First-principles data

| compound | symmetry | functional | closest Tc–Cl contact distance [Å] | closest Tc–I contact distance [Å] |
|---|---|---|---|---|
| TcICl3 | Cc | r²SCAN+rVV10 | 2.26 | 2.58 |